Computed values

| Crystal | Theory | Net Bader charge on the adsorbate [e] | Work function change on adsorption (one adsorbate per 1.08 nm²) [eV] | Highest harmonic wavenumber of the adsorbate [cm-1] |
|---|---|---|---|---|
| CH3C(CH2)(CH3)NH2 adsorbed on Mo/N-terminated β-Mo2N(001) | rev-vdW-DF2 | -0.38 | -0.66 | 3368 |